First-principles data

Within rev-vdW-DF2, an ordered monolayer of the phosphonic acid C12H27O3P (R-PO(OH)2 → RPO3H* + ½ H2, R = dodecyl) on bare Cu(111) (5.21 molecules per nm², 2 per cell) (remark: this kind of calculation missed its lab check; such tilts were far too large) is found to have an average tail tilt angle from the surface normal of 29.5 deg.
Within rev-vdW-DF2, an ordered monolayer of the alkyne C10H18 (R-C≡CH → RCC* + ½ H2, R = octyl) on bare Co(0001) surface (coverage 5.44 molecules nm⁻², 2 per surface cell) (remark: this kind of calculation missed its lab check; such tilts were far too large) is found to have an average tail tilt angle from the surface normal of 23 deg.
Within rev-vdW-DF2, an ordered monolayer of the thiol C18H38S (R-SH → RS* + H*, R = octadecyl, H* on a surface anion) on bare m-HfO<sub>2</sub>(-111) surface (coverage 4.58 molecules nm⁻², 2 per surface cell) (remark: this kind of calculation missed its lab check; such tilts were far too large; protons moved, so the layer isn't quite the equation's product) is found to have an average tail tilt angle from the surface normal of 41 deg.
Within rev-vdW-DF2, an ordered monolayer of the thiol C6H6S (R-SH → RS* + H*, R = phenyl, H* on a surface anion) on bare (101) surface of anatase TiO<sub>2</sub> (coverage 5.17 molecules nm⁻², 2 per surface cell) (remark: this kind of calculation missed its lab check; such tilts were far too large) is found to have an average tail tilt angle from the surface normal of 17 deg.
An ordered monolayer of the alcohol C18H38O (R-OH → RO* + H*, R = octadecyl, H* on a surface anion) on Al<sub>2</sub>O<sub>3</sub>(0001) (α phase, clean surface) (coverage 3.41 molecules nm⁻², 2 per surface cell) was studied in rev-vdW-DF2 (remark: this kind of calculation missed its lab check; such tilts were far too large), where its average tail tilt angle from the surface normal equals 54 deg.
An ordered monolayer of the alkyne C8H6 (Si-H* + R-C≡CH → Si-CH=CHR*, R = phenyl) on Si(111) with every atop Si site capped by one H atom (coverage 3.91 molecules nm⁻², 2 per surface cell) was studied in rev-vdW-DF2 (remark: this kind of calculation missed its lab check; such tilts were far too large), where its average tail tilt angle from the surface normal equals 6 deg.
Within rev-vdW-DF2, an ordered monolayer of the phosphonic acid C6H7O3P (R-PO(OH)2 → RPO3H* + ½ H2, R = phenyl) on bare Mo(110) surface (coverage 4.09 molecules nm⁻², 2 per surface cell) (remark: this kind of calculation missed its lab check; such tilts were far too large) is found to have an average tail tilt angle from the surface normal of 6.5 deg.